| Formula | Symmetry | Case | Method | Remark | Ionization potential (IP) [eV] |
|---|---|---|---|---|---|
| LiNb13O33 | C2/m | (001) face, a half-occupied layer of LiO2 termination above Nb, from the bulk band edges | HSE06 | - | 5.6 |
| Rb3Sc2Cl9 | R-3c | (10-11) surface, ending in Cl (out of RbCl3) over RbCl2 (out of RbCl3), Sc, Cl, RbCl, Cl, Sc, RbCl3, RbCl3 and Sc, from the bulk band edges | r2SCAN+rVV10 | - | 7.8 |
| Ca3SnS4 | P4/mmm | (001) face, SnS termination above CaS, from the bulk band edges | HSE06 | - | 4.3 |
| Sb2Te3 | P-3m1 | (01-13) surface, ending in Te over Sb, from the bulk band edges | r2SCAN+rVV10 | - | 4.6 |
| CuGaSeS | I212121 | (110) face, CuGaS2 termination above CuGaSe2, from the bulk band edges | HSE06 | - | 5.8 |
| orthorhombic In2Mo3O12 | - | (010) face, 4 O termination above Mo and 2 Mo, from the bulk band edges | r2SCAN | - | 10.1 |
| LiNO3 | R-3c | (10-11) surface, ending in half a plane of LiO2 over NO, from the bulk band edges | r2SCAN | - | 7.7 |
| Zn4O3S | I-42m | (001) face, a half-occupied layer of Zn termination above 2 O, from the bulk band edges | HSE06 | - | 6.1 |
| Ir2S3 | Pbcn | (100) face, S termination above Ir, from the bulk band edges | r2SCAN | - | 5.3 |
| HoVO4 | I41/amd | (100) face, O termination above HoVO2, from the bulk band edges | r2SCAN | 4f levels left out | 8.0 |
| BaSrTi2O6 | I4mm | (110) surface, ending in Ti2O4 over BaSrO2, from the bulk band edges | HSE06 | - | 7.2 |
| HgZnTe2 | P-4m2 | (100) face, ZnTe termination above HgTe, from the bulk band edges | HSE06 | - | 5.3 |